First-principles data

Task: estimate the r2SCAN result for the (0001) surface plane of Mg4Zn3 in P6_3/m, no. 176 (6.9 Å film).
Answer: density of states within about 0.2 eV of the Fermi level 0.326 states/eV per atom

Q: What does MS-B86bl give for the (001) surface plane of Nb2Mo in I4/mmm, no. 139 (19.4 Å film)?
A: The density of states within about 0.2 eV of the Fermi level is 0.991 states/eV per atom.

Q: What does HSE06 give for TiAl5 in C2/m, no. 12?
A: The density of states within about 0.2 eV of the Fermi level is 0.512 states/eV per atom.

Q: What does PBEsol give for the (100) surface plane of AgCu2Al4 in I4mm, no. 107 (5.5 Å film) (remark: doubtful: the cells may differ in a second way, such as a distortion that only some of them made, so their differences needn't come from the stated change)?
A: The density of states within about 0.2 eV of the Fermi level is 0.411 states/eV per atom.

Q: What does HISS give for the (110) surface plane of TaCu2Al in P4mm, no. 99 (4.0 Å film)?
A: The density of states within about 0.2 eV of the Fermi level is 0.502 states/eV per atom.

Task: estimate the PBEsol result for Hf2TaNbGe2 in Immm, no. 71.
Answer: density of states within about 0.2 eV of the Fermi level 0.473 states/eV per atom

Q: What does r2SCAN give for Ir3RhIn4 in I4/mmm, no. 139?
A: The density of states within about 0.2 eV of the Fermi level is 0.476 states/eV per atom.

Task: estimate the PBEsol result for BaNiAuP in P4/nmm.
Answer: density of states within about 0.2 eV of the Fermi level 0.625 states/eV per atom